Computed values

Th11O12Te10 (I4/mmm), face: (1 1 12) by r2SCAN+rVV10 -> share of the equilibrium shape on {1 1 12} 23 %